crystal; case; theory; remark; formation energy with the Fermi level at midgap [eV]; preferred defect charge q with the electron chemical potential at mid-gap [e]; formation energy (charge 0, Fermi level at VBM) [eV]; formation energy (charge -1, Fermi level at VBM) [eV]; formation energy (charge -2, Fermi level at VBM) [eV]
α-molybdenum(IV) telluride; point defect Al_Mo, μi = μi(pure element) for every species; hybrid DFT (HSE06); "a hybrid suits this metal reservoir poorly; not checked against measurements"; 1.97; -1; 2.16; 2.58; 3.45